Computed values

Calculations on the initial uptake of dicarbonyl(methylcyclopentadienyl)(nitrosyl)molybdenum after the inhibitor acetylacetone (enol) (100 Pa; a layer with a one-molecule gap in each cell wherever it stays) on clean Mo(110) vs. a-Si3N4 bearing 4.3 NH2/nm² and 4.3 NH/nm² (precursor at 10 Pa) with transition-state theory on optB88-vdW//r2SCAN+rVV10 (no better than guessing on published processes) (remark: r2SCAN+rVV10 missed its lab check on sticking probabilities; first steps on ideal surfaces, not a film's selectivity; one patch of a glass that a learned potential made; the slab has a lower form; this approach missed its lab check on selectivity; uptake on Mo(110) may be too high) yield a log10 of the uptake rate on Mo(110) over that on Si3N4 (150 °C) of 13.7, a log10 of the uptake rate on Mo(110) over that on Si3N4 (250 °C) of 12.0 and a log10 of the uptake rate on Mo(110) over that on Si3N4 (350 °C) of 10.9.